[PBEsol] ScHgGaAl (space group Pmmm): lowest zone-centre optic mode frequency (negative when imaginary) = 85.63 cm-1
[PBEsol] TiPdCu (space group I4mm): lowest zone-centre optic mode frequency (negative when imaginary) = 168.5 cm-1